DFT results

hafnium gallium antimonide (Hf₅Ga₂Sb) (space group Fmmm), As-for-Sb substitution, sublattice concentration 1/4
functional: OFR2
remark: doubtful: it includes the strain energy of another functional's geometry
substitution energy E_sub: -0.57 eV

intermetallic Zr₅Ga₄ (space group P6₃/mcm), Ge-for-Ga substitution (8-fold site), sublattice concentration 1/16
functional: r2SCAN meta-GGA
substitution energy E_sub: -0.53 eV